First-principles data

Q: What does PBE0-D3(BJ)/SMD//B3LYP-D4 give for Ti–O bond cleavage in Ti(OH)3-OTi(OH)3 (a cluster model of TiO2) by NH3 in aqueous solution (with 3 extra explicit water molecules and 1 M etchant, route where the new group first attaches to the metal) (remark: this method missed its lab check; includes the metal's uptake of water; the metal may hold too few waters; forms with a further bridge, which can be much lower, were left out)?
A: The Gibbs energy of the reactant complex relative to the separated reactants (25 °C) is -19.7 kJ/mol, the Gibbs energy of the first transition state relative to the separated reactants (Ti-N forms, 25 °C) is 27.9 kJ/mol, the Gibbs energy of the first intermediate relative to the separated reactants (with the bond whole and a new group other than water on the metal, 25 °C) is 1.7 kJ/mol, the Gibbs energy of the second transition state relative to the separated reactants (H transfer, 25 °C) is 36.0 kJ/mol, the Gibbs energy of the second intermediate relative to the separated reactants (with the bond whole and a new group other than water on the metal, 25 °C) is 23.1 kJ/mol and the Gibbs energy of the third transition state relative to the separated reactants (Ti-O breaks, 25 °C) is 48.1 kJ/mol.

Q: What does PBE0-D3(BJ)/SMD//B3LYP-D4 give for splitting of Si(OH)3–CH3 (a cluster mimicking low-k organosilica) at the Si–C bond by OH⁻ under aqueous conditions (1 M etchant, 3 more waters treated explicitly, associative channel) (remark: this method missed its lab check)?
A: The Gibbs energy of the reactant complex relative to the separated reactants (25 °C) is 0.1 kJ/mol, the Gibbs energy of the first transition state relative to the separated reactants (Si-O forms, 25 °C) is 56.5 kJ/mol, the Gibbs energy of the intermediate relative to the separated reactants (adduct, 25 °C) is 44.0 kJ/mol, the Gibbs energy of the second transition state relative to the separated reactants (Si-C breaks and H transfer, 25 °C) is 127.6 kJ/mol and the Gibbs energy of the product complex relative to the separated reactants (25 °C) is -93.5 kJ/mol.

Task: estimate the r2SCAN-D4/SMD//B3LYP-D4 result for the aqueous cleavage of the Zr-O bond of ZrF3-OZr(OH)3 (a cluster model of ZrO2) by HF with H3O⁺ (3 further explicit waters, etchant at 1 mol/L, its parts already together, a path on which the metal first binds the new group) (remark: this method missed its lab check; includes the metal's uptake of water; the metal may hold too few waters; forms with a further bridge, which can be much lower, were left out).
Answer: Gibbs energy of the reactant complex relative to the separated reactants (25 °C) -127.3 kJ/mol, Gibbs energy of the first transition state relative to the separated reactants (Zr-F forms, 25 °C) -86.9 kJ/mol, Gibbs energy of the first intermediate relative to the separated reactants (with the bond whole and a new group other than water on the metal, 25 °C) -159.2 kJ/mol, Gibbs energy of the second transition state relative to the separated reactants (2 H transfers, 25 °C) -119.9 kJ/mol, Gibbs energy of the second intermediate relative to the separated reactants (with the bond whole and a new group other than water on the metal, 25 °C) -126.3 kJ/mol and Gibbs energy of the third transition state relative to the separated reactants (Zr-O breaks, 25 °C) -104.9 kJ/mol

Task: estimate the ωB97M-V/SMD//B3LYP-D4 result for the aqueous cleavage of the Ge-H bond of GeH(GeH3)2-H (a cluster model of germanium) by HF (2 further explicit waters, etchant at 1 mol/L, direct path with no adduct) (remark: this method missed its lab check).
Answer: Gibbs energy of the reactant complex relative to the separated reactants (25 °C) 25.9 kJ/mol, Gibbs energy of the transition state relative to the separated reactants (Ge-F forms, Ge-H breaks and H transfer, 25 °C) 153.7 kJ/mol and Gibbs energy of the product complex relative to the separated reactants (25 °C) 15.6 kJ/mol

Task: estimate the LC-ωPBE-D3(BJ)/SMD//B3LYP-D4 result for NH3-mediated water attack that cleaves the Si–O bond of Si(CH3)3-OSiH3 (a molecular model of a low-κ organosilicate) in aqueous solution (microsolvated by 3 additional H2O, c(etchant) = 1 mol/L, direct path without an adduct) (remark: this method missed its lab check).
Answer: Gibbs energy of the reactant complex relative to the separated reactants (25 °C) 28.0 kJ/mol, Gibbs energy of the transition state relative to the separated reactants (Si-O forms, Si-O breaks and H transfer, 25 °C) 93.9 kJ/mol and Gibbs energy of the product complex relative to the separated reactants (25 °C) 32.2 kJ/mol

Q: What does LC-ωPBE-D3(BJ)/SMD//B3LYP-D4 give for aqueous Zr–N bond cleavage by HF and H3O⁺ in the Zr(OH)3-NH2 cluster model of an oxidized zirconium nitride surface (microsolvated by 3 additional H2O, c(preassociated etchant) = 1 mol/L, entering ligand first adds to the metal center) (remark: this method missed its lab check; includes the metal's uptake of water; the metal may hold too few waters)?
A: The Gibbs energy of the reactant complex relative to the separated reactants (25 °C) is -158.9 kJ/mol, the Gibbs energy of the first transition state relative to the separated reactants (Zr-F forms, 25 °C) is -110.5 kJ/mol, the Gibbs energy of the intermediate relative to the separated reactants (with the bond whole and a new group other than water on the metal, 25 °C) is -182.5 kJ/mol, the Gibbs energy of the second transition state relative to the separated reactants (Zr-N breaks, 25 °C) is -137.9 kJ/mol and the Gibbs energy of the product complex relative to the separated reactants (25 °C) is -192.7 kJ/mol.

Q: What does r2SCAN-D4/SMD//B3LYP-D4 give for the reaction of the HF2⁻ anion with InF2(H2O)–OIn(OH)2(H2O) (model compound for In2O3) that cleaves the In–O linkage in water (with 3 extra explicit water molecules and 1 M etchant, route where the new group first attaches to the metal) (remark: this method missed its lab check; includes the metal's uptake of water; the metal may hold too few waters; forms with a further bridge, which can be much lower, were left out)?
A: The Gibbs energy of the reactant complex relative to the separated reactants (25 °C) is -75.1 kJ/mol, the Gibbs energy of the first transition state relative to the separated reactants (In-F forms, 25 °C) is -62.5 kJ/mol, the Gibbs energy of the first intermediate relative to the separated reactants (with the bond whole and a new group other than water on the metal, 25 °C) is -111.4 kJ/mol, the Gibbs energy of the second transition state relative to the separated reactants (In-F forms, 25 °C) is -69.9 kJ/mol, the Gibbs energy of the second intermediate relative to the separated reactants (with the bond whole and a new group other than water on the metal, 25 °C) is -113.5 kJ/mol and the Gibbs energy of the third transition state relative to the separated reactants (In-O breaks, 25 °C) is -68.1 kJ/mol.

Q: What does ωB97M-V/C-PCM//B3LYP-D4 give for the breaking of the silicon-silicon bond in SiH2(OH)-SiH(SiH3)2 (a molecular model of silicon) by HF under aqueous conditions (1 M etchant, 3 more waters treated explicitly, associative channel) (remark: this method missed its lab check)?
A: The Gibbs energy of the reactant complex relative to the separated reactants (25 °C) is 23.8 kJ/mol, the Gibbs energy of the first transition state relative to the separated reactants (Si-F forms and H transfer, 25 °C) is 63.9 kJ/mol, the Gibbs energy of the first intermediate relative to the separated reactants (adduct, 25 °C) is 59.1 kJ/mol, the Gibbs energy of the second transition state relative to the separated reactants (Si-Si breaks, 25 °C) is 77.1 kJ/mol, the Gibbs energy of the second intermediate relative to the separated reactants (with the bond broken and a new group on the center, 25 °C) is 62.0 kJ/mol and the Gibbs energy of the third transition state relative to the separated reactants (3 H transfers, 25 °C) is 74.2 kJ/mol.

Q: What does PBE0-D3(BJ)/SMD//B3LYP-D4 give for the aqueous cleavage of the Si-H bond of Si(AsH2)(SiH3)(OH)-H (a cluster model of silicon with arsenic) by HF2⁻ (3 further explicit waters, etchant at 1 mol/L, associative path) (remark: this method missed its lab check)?
A: The Gibbs energy of the reactant complex relative to the separated reactants (25 °C) is 15.7 kJ/mol, the Gibbs energy of the first transition state relative to the separated reactants (Si-F forms, 25 °C) is 54.0 kJ/mol, the Gibbs energy of the intermediate relative to the separated reactants (adduct, 25 °C) is 34.8 kJ/mol, the Gibbs energy of the second transition state relative to the separated reactants (Si-H breaks and H transfer, 25 °C) is 54.5 kJ/mol and the Gibbs energy of the product complex relative to the separated reactants (25 °C) is -56.1 kJ/mol.

Task: estimate the DLPNO-CCSD(T)/CBS//B3LYP-D4 plus ωB97M-V/SMD solvation result for the Si wet-etch reaction in which two HF molecules cleave the Si-Si bond of the model cluster SiH2(SiH3)-SiH3 in water (3 extra explicit H2O, [preassociated etchant] = 1 M, direct route, no adduct) (remark: this method missed its lab check).
Answer: Gibbs energy of the reactant complex relative to the separated reactants (25 °C) 33.5 kJ/mol, Gibbs energy of the transition state relative to the separated reactants (Si-F forms, Si-Si breaks and 5 H transfers, 25 °C) 136.9 kJ/mol and Gibbs energy of the product complex relative to the separated reactants (25 °C) -42.1 kJ/mol

Task: estimate the ωB97M-V/SMD//B3LYP-D4 result for the aqueous cleavage of the Si-O bond of Si(OH)2-O in the ring Si(OH)2O(SiH2O)4 (a cluster model of SiO2) by HF (1 M etchant, 3 more waters treated explicitly, associative channel) (remark: this method missed its lab check).
Answer: Gibbs energy of the reactant complex relative to the separated reactants (25 °C) 15.5 kJ/mol, Gibbs energy of the first transition state relative to the separated reactants (Si-F forms and H transfer, 25 °C) 45.9 kJ/mol, Gibbs energy of the intermediate relative to the separated reactants (adduct, 25 °C) 36.3 kJ/mol, Gibbs energy of the second transition state relative to the separated reactants (Si-O breaks and H transfer, 25 °C) 41.9 kJ/mol and Gibbs energy of the product complex relative to the separated reactants (25 °C) 8.6 kJ/mol

Q: What does ωB97M-V/SMD//B3LYP-D4 give for the aqueous cleavage of the Si-O bond of Si(OH)F2-OSiH3 (a cluster model of SiO2) by NH2O⁻ (3 further explicit waters, etchant at 1 mol/L, associative path) (remark: this method missed its lab check)?
A: The Gibbs energy of the reactant complex relative to the separated reactants (25 °C) is -43.7 kJ/mol, the Gibbs energy of the first transition state relative to the separated reactants (Si-O forms and 2 H transfers, 25 °C) is -0.8 kJ/mol, the Gibbs energy of the first intermediate relative to the separated reactants (adduct, 25 °C) is -67.3 kJ/mol, the Gibbs energy of the second transition state relative to the separated reactants (Si-O forms, 25 °C) is -22.2 kJ/mol, the Gibbs energy of the second intermediate relative to the separated reactants (adduct, 25 °C) is -34.5 kJ/mol and the Gibbs energy of the third transition state relative to the separated reactants (Si-O breaks, 25 °C) is 6.9 kJ/mol.

Task: estimate the PBE0-D3(BJ)/SMD//B3LYP-D4 result for the Si–C bond-breaking reaction of Si(OH)3-CH2SiH3 (a cluster modeling SiC or SiCO) with HF2⁻ in water (1 M etchant, 4 more waters treated explicitly, associative channel) (remark: this method missed its lab check).
Answer: Gibbs energy of the reactant complex relative to the separated reactants (25 °C) 0.8 kJ/mol, Gibbs energy of the first transition state relative to the separated reactants (Si-F forms, 25 °C) 61.7 kJ/mol, Gibbs energy of the intermediate relative to the separated reactants (adduct, 25 °C) 37.2 kJ/mol, Gibbs energy of the second transition state relative to the separated reactants (Si-C breaks and 3 H transfers, 25 °C) 135.2 kJ/mol and Gibbs energy of the product complex relative to the separated reactants (25 °C) -73.0 kJ/mol

Q: What does PBE0-D3(BJ)/SMD//B3LYP-D4 give for the aqueous cleavage of the Si-N bond of Si(NH2)3-NHSiF3 (a cluster model of silicon nitride) by acid hydrolysis with H3O⁺ (3 further explicit waters, etchant at 1 mol/L, associative path) (remark: this method missed its lab check)?
A: The Gibbs energy of the reactant complex relative to the separated reactants (25 °C) is -20.8 kJ/mol, the Gibbs energy of the first intermediate relative to the separated reactants (adduct, 25 °C) is -22.7 kJ/mol, the Gibbs energy of the second transition state relative to the separated reactants (3 H transfers, 25 °C) is -11.6 kJ/mol, the Gibbs energy of the second intermediate relative to the separated reactants (adduct, 25 °C) is -68.2 kJ/mol, the Gibbs energy of the third transition state relative to the separated reactants (Si-O forms, 25 °C) is -18.1 kJ/mol and the Gibbs energy of the third intermediate relative to the separated reactants (adduct, 25 °C) is -32.2 kJ/mol.

Q: What does ωB97M-V/C-PCM//B3LYP-D4 give for the aqueous-phase scission of the Si-O linkage by HF in the Si(CH3)(OH)2-OSi(OH)3 cluster representing a low-κ SiCOH dielectric (1 M etchant, 3 more waters treated explicitly, associative channel) (remark: this method missed its lab check)?
A: The Gibbs energy of the reactant complex relative to the separated reactants (25 °C) is 24.0 kJ/mol, the Gibbs energy of the first transition state relative to the separated reactants (Si-F forms, 25 °C) is 79.9 kJ/mol, the Gibbs energy of the intermediate relative to the separated reactants (adduct, 25 °C) is 56.3 kJ/mol, the Gibbs energy of the second transition state relative to the separated reactants (Si-O breaks and H transfer, 25 °C) is 60.0 kJ/mol and the Gibbs energy of the product complex relative to the separated reactants (25 °C) is 8.4 kJ/mol.

Task: estimate the PBE0-D3(BJ)/SMD//B3LYP-D4 result for the aqueous cleavage of the Si-C bond of Si(OH)3-C2H5 (a cluster model of a low-k film, as made or after a plasma) by water (3 further explicit waters, in pure water, dissociative path) (remark: this method missed its lab check).
Answer: Gibbs energy of the reactant complex relative to the separated reactants (25 °C) 10.7 kJ/mol, Gibbs energy of the first transition state relative to the separated reactants (Si-C breaks and 3 H transfers, 25 °C) 192.6 kJ/mol, Gibbs energy of the intermediate relative to the separated reactants (with the bond broken and nothing in its place, 25 °C) 114.4 kJ/mol and Gibbs energy of the product complex relative to the separated reactants (25 °C) -73.3 kJ/mol

Task: estimate the ωB97M-V/C-PCM//B3LYP-D4 result for F⁻-mediated splitting of Ge(SiH3)2F-SiH3 (SiGe model cluster) at its Ge–Si bond under aqueous conditions (microsolvated by 3 additional H2O, c(etchant) = 1 mol/L, direct path without an adduct) (remark: this method missed its lab check).
Answer: Gibbs energy of the reactant complex relative to the separated reactants (25 °C) 22.8 kJ/mol, Gibbs energy of the transition state relative to the separated reactants (Ge-F forms, Ge-O forms, Ge-Si breaks and H transfer, 25 °C) 138.6 kJ/mol and Gibbs energy of the product complex relative to the separated reactants (25 °C) -1.5 kJ/mol

Task: estimate the ωB97M-V/C-PCM//B3LYP-D4 result for the aqueous cleavage of the Si-O bond of Si(OH)3-OSiH3 (a cluster model of SiO2) by H2O2 (keeping its O-O bond) (3 further explicit waters, etchant at 1 mol/L, associative path) (remark: this method missed its lab check).
Answer: Gibbs energy of the reactant complex relative to the separated reactants (25 °C) 17.9 kJ/mol, Gibbs energy of the intermediate relative to the separated reactants (adduct, 25 °C) 82.0 kJ/mol, Gibbs energy of the second transition state relative to the separated reactants (Si-O breaks and H transfer, 25 °C) 88.4 kJ/mol and Gibbs energy of the product complex relative to the separated reactants (25 °C) 43.8 kJ/mol

Q: What does LC-ωPBE-D3(BJ)/SMD//B3LYP-D4 give for the breaking of the silicon-silicon bond in SiH2(SiH3)-SiH3 (a molecular model of silicon) by HCl under aqueous conditions (3 extra explicit H2O, [preassociated etchant] = 1 M, direct route, no adduct) (remark: this method missed its lab check)?
A: The Gibbs energy of the reactant complex relative to the separated reactants (25 °C) is 27.5 kJ/mol, the Gibbs energy of the transition state relative to the separated reactants (Si-Cl forms, Si-Si breaks and H transfer, 25 °C) is 135.0 kJ/mol and the Gibbs energy of the product complex relative to the separated reactants (25 °C) is -24.2 kJ/mol.

Q: What does ωB97M-V/C-PCM//B3LYP-D4 give for H3O⁺-mediated Si–O bond hydrolysis in Si(OH)3–OSi(OH)3 (SiO2 cluster model) in aqueous solution (no further explicit waters, etchant at 1 mol/L, associative path) (remark: this method missed its lab check; with so few waters the separated reactants lie too high, so the etchant seems too reactive)?
A: The Gibbs energy of the reactant complex relative to the separated reactants (25 °C) is -32.3 kJ/mol, the Gibbs energy of the first transition state relative to the separated reactants (Si-O forms, 25 °C) is 46.1 kJ/mol, the Gibbs energy of the intermediate relative to the separated reactants (adduct, 25 °C) is 29.3 kJ/mol, the Gibbs energy of the second transition state relative to the separated reactants (Si-O breaks, 25 °C) is 40.0 kJ/mol and the Gibbs energy of the product complex relative to the separated reactants (25 °C) is 8.2 kJ/mol.

Task: estimate the LC-ωPBE-D3(BJ)/SMD//B3LYP-D4 result for aqueous Si–C hydrolysis by H2O in SiC or SiCO modeled as a Si(OH)3-CH2CH2SiH3 cluster (adduct-free direct route in pure H₂O, 3 explicit waters in addition to the reactants) (remark: this method missed its lab check).
Answer: Gibbs energy of the reactant complex relative to the separated reactants (25 °C) 18.9 kJ/mol, Gibbs energy of the transition state relative to the separated reactants (Si-O forms, Si-C breaks and 4 H transfers, 25 °C) 202.4 kJ/mol and Gibbs energy of the product complex relative to the separated reactants (25 °C) -73.9 kJ/mol

Task: estimate the PBE0-D3(BJ)/SMD//B3LYP-D4 result for aqueous-phase Zn–O bond scission by H3PO4 in the Zn(OH)(H2O)2–OSn(OH)3 cluster model of In-, Ga-, Zn- or Sn-based oxides (IGZO, ITO, etc.) (with 3 extra explicit water molecules and 1 M etchant, route where the new group first attaches to the metal) (remark: this method missed its lab check; includes the metal's uptake of water; the metal may hold too few waters; forms with a further bridge, which can be much lower, were left out).
Answer: Gibbs energy of the reactant complex relative to the separated reactants (25 °C) -118.3 kJ/mol, Gibbs energy of the first transition state relative to the separated reactants (Zn-O forms, 25 °C) -106.1 kJ/mol, Gibbs energy of the intermediate relative to the separated reactants (with the bond whole and a new group other than water on the metal, 25 °C) -113.0 kJ/mol, Gibbs energy of the second transition state relative to the separated reactants (Zn-O breaks, 25 °C) -103.4 kJ/mol and Gibbs energy of the product complex relative to the separated reactants (25 °C) -111.5 kJ/mol

Q: What does ωB97M-V/SMD//B3LYP-D4 give for the rupture of the Si–N linkage of Si(NH2)3–NHSi(NH2)3 (a molecular model of silicon nitride) by HF and H3O⁺ acting together in water (3 additional explicit water molecules, 1 M preassociated etchant, associative pathway) (remark: this method missed its lab check)?
A: The Gibbs energy of the reactant complex relative to the separated reactants (25 °C) is -78.4 kJ/mol, the Gibbs energy of the first transition state relative to the separated reactants (Si-F forms, 25 °C) is -61.0 kJ/mol, the Gibbs energy of the first intermediate relative to the separated reactants (adduct, 25 °C) is -123.4 kJ/mol, the Gibbs energy of the second transition state relative to the separated reactants (H transfer, 25 °C) is -96.2 kJ/mol, the Gibbs energy of the second intermediate relative to the separated reactants (adduct, 25 °C) is -133.2 kJ/mol and the Gibbs energy of the third transition state relative to the separated reactants (Si-O forms, 25 °C) is -82.0 kJ/mol.

Task: estimate the DLPNO-CCSD(T)/CBS//B3LYP-D4 plus ωB97M-V/SMD solvation result for splitting of Si(OSiH3)(OH)2–CH3 (a cluster mimicking low-k organosilica) at the Si–C bond by OH⁻ under aqueous conditions (1 M etchant, 3 more waters treated explicitly, associative channel) (remark: this method missed its lab check).
Answer: Gibbs energy of the reactant complex relative to the separated reactants (25 °C) -5.3 kJ/mol, Gibbs energy of the first transition state relative to the separated reactants (Si-O forms and H transfer, 25 °C) 56.6 kJ/mol, Gibbs energy of the intermediate relative to the separated reactants (adduct, 25 °C) 27.5 kJ/mol, Gibbs energy of the second transition state relative to the separated reactants (Si-C breaks and H transfer, 25 °C) 123.6 kJ/mol and Gibbs energy of the product complex relative to the separated reactants (25 °C) -102.3 kJ/mol

Q: What does PBE0-D3(BJ)/SMD//B3LYP-D4 give for the aqueous-phase reaction of SiH3–OSiH3 (HSQ cluster model) with HF plus H3O⁺ that breaks the Si–O bond (3 additional explicit water molecules, 1 M preassociated etchant, associative pathway) (remark: this method missed its lab check)?
A: The Gibbs energy of the reactant complex relative to the separated reactants (25 °C) is 35.7 kJ/mol, the Gibbs energy of the first intermediate relative to the separated reactants (adduct, 25 °C) is 55.3 kJ/mol, the Gibbs energy of the second intermediate relative to the separated reactants (adduct, 25 °C) is 30.1 kJ/mol and the Gibbs energy of the product complex relative to the separated reactants (25 °C) is 21.8 kJ/mol.

Task: estimate the r2SCAN-D4/SMD//B3LYP-D4 result for Si-O scission by HF with HCl (aqueous, SiO2 modeled as the cluster Si(OSiH3)2(OH)-OSiH3) (3 additional explicit water molecules, 1 M preassociated etchant, associative pathway) (remark: this method missed its lab check).
Answer: Gibbs energy of the reactant complex relative to the separated reactants (25 °C) 20.2 kJ/mol, Gibbs energy of the first transition state relative to the separated reactants (Si-F forms and 3 H transfers, 25 °C) 61.6 kJ/mol, Gibbs energy of the first intermediate relative to the separated reactants (adduct, 25 °C) 34.8 kJ/mol, Gibbs energy of the second intermediate relative to the separated reactants (adduct, 25 °C) 43.6 kJ/mol, Gibbs energy of the third intermediate relative to the separated reactants (adduct, 25 °C) 43.4 kJ/mol and Gibbs energy of the fourth transition state relative to the separated reactants (Si-O breaks, 25 °C) 45.3 kJ/mol

Q: What does LC-ωPBE-D3(BJ)/SMD//B3LYP-D4 give for H3O⁺-mediated Si–O bond hydrolysis in Si(OSiH3)3–OSiH3 (SiO2 cluster model) in aqueous solution (1 M etchant, 3 more waters treated explicitly, associative channel) (remark: this method missed its lab check; probably too high, as the hydronium must stay beside the bond)?
A: The Gibbs energy of the reactant complex relative to the separated reactants (25 °C) is 42.8 kJ/mol, the Gibbs energy of the first intermediate relative to the separated reactants (adduct, 25 °C) is 94.7 kJ/mol, the Gibbs energy of the second transition state relative to the separated reactants (H transfer, 25 °C) is 92.6 kJ/mol, the Gibbs energy of the second intermediate relative to the separated reactants (adduct, 25 °C) is 82.7 kJ/mol, the Gibbs energy of the third transition state relative to the separated reactants (Si-O breaks, 25 °C) is 86.0 kJ/mol and the Gibbs energy of the product complex relative to the separated reactants (25 °C) is 55.5 kJ/mol.

Task: estimate the PBE0-D3(BJ)/SMD//B3LYP-D4 result for the aqueous cleavage of the Ge-O bond of Ge(OH)3-OSiH3 (a cluster model of SiGe's oxide) by H3PO4 (3 further explicit waters, etchant at 1 mol/L, associative path) (remark: this method missed its lab check).
Answer: Gibbs energy of the reactant complex relative to the separated reactants (25 °C) 10.5 kJ/mol, Gibbs energy of the first transition state relative to the separated reactants (Ge-O forms, 25 °C) 28.1 kJ/mol, Gibbs energy of the first intermediate relative to the separated reactants (adduct, 25 °C) 14.2 kJ/mol, Gibbs energy of the second transition state relative to the separated reactants (H transfer, 25 °C) 33.8 kJ/mol, Gibbs energy of the second intermediate relative to the separated reactants (adduct, 25 °C) 35.4 kJ/mol and Gibbs energy of the product complex relative to the separated reactants (25 °C) 15.8 kJ/mol

Task: estimate the DLPNO-CCSD(T)/CBS//B3LYP-D4 plus ωB97M-V/SMD solvation result for the aqueous-phase scission of the Si-C linkage by HF in the SiF3-CH3 cluster representing a low-κ SiCOH dielectric (1 M etchant, 4 more waters treated explicitly, associative channel) (remark: this method missed its lab check).
Answer: Gibbs energy of the reactant complex relative to the separated reactants (25 °C) 34.0 kJ/mol, Gibbs energy of the first transition state relative to the separated reactants (Si-F forms and H transfer, 25 °C) 47.6 kJ/mol, Gibbs energy of the intermediate relative to the separated reactants (adduct, 25 °C) 29.2 kJ/mol, Gibbs energy of the second transition state relative to the separated reactants (Si-O forms, Si-C breaks and 2 H transfers, 25 °C) 149.1 kJ/mol and Gibbs energy of the product complex relative to the separated reactants (25 °C) -78.3 kJ/mol

Q: What does ωB97M-V/SMD//B3LYP-D4 give for Si–O bond cleavage in Si(OSiH3)F2-OSiH3 (SiO2 cluster model) by HF2⁻ and NH4⁺ in aqueous solution (3 additional explicit water molecules, 1 M preassociated etchant, associative pathway) (remark: this method missed its lab check)?
A: The Gibbs energy of the reactant complex relative to the separated reactants (25 °C) is 20.1 kJ/mol, the Gibbs energy of the first transition state relative to the separated reactants (Si-F forms, 25 °C) is 23.8 kJ/mol, the Gibbs energy of the first intermediate relative to the separated reactants (adduct, 25 °C) is 5.9 kJ/mol, the Gibbs energy of the second transition state relative to the separated reactants (Si-F forms and 3 H transfers, 25 °C) is 27.8 kJ/mol, the Gibbs energy of the second intermediate relative to the separated reactants (adduct, 25 °C) is -3.5 kJ/mol and the Gibbs energy of the third transition state relative to the separated reactants (Si-O breaks, 25 °C) is 10.0 kJ/mol.

Task: estimate the ωB97M-V/C-PCM//B3LYP-D4 result for In–N bond cleavage in In(OH)F(H2O)-NHIn(OH)2(H2O) (a cluster model of InN) by HCl in aqueous solution (microsolvated by 3 additional H2O, c(preassociated etchant) = 1 mol/L, entering ligand first adds to the metal center) (remark: this method missed its lab check; includes the metal's uptake of water; the metal may hold too few waters; forms with a further bridge, which can be much lower, were left out).
Answer: Gibbs energy of the reactant complex relative to the separated reactants (25 °C) -100.7 kJ/mol, Gibbs energy of the first transition state relative to the separated reactants (In-Cl forms, 25 °C) -64.0 kJ/mol, Gibbs energy of the intermediate relative to the separated reactants (with the bond whole and a new group other than water on the metal, 25 °C) -124.2 kJ/mol, Gibbs energy of the second transition state relative to the separated reactants (In-N breaks, 25 °C) -50.4 kJ/mol and Gibbs energy of the product complex relative to the separated reactants (25 °C) -97.4 kJ/mol

Q: What does DLPNO-CCSD(T)/CBS//B3LYP-D4 plus ωB97M-V/SMD solvation give for aqueous-phase Si–H bond scission by H2O with HF assistance in the Si model cluster Si(SiH3)3-H (1 M etchant, 3 more waters treated explicitly, associative channel) (remark: this method missed its lab check)?
A: The Gibbs energy of the reactant complex relative to the separated reactants (25 °C) is 34.0 kJ/mol, the Gibbs energy of the first transition state relative to the separated reactants (Si-O forms and 2 H transfers, 25 °C) is 159.0 kJ/mol, the Gibbs energy of the intermediate relative to the separated reactants (adduct, 25 °C) is 145.9 kJ/mol and the Gibbs energy of the product complex relative to the separated reactants (25 °C) is -6.2 kJ/mol.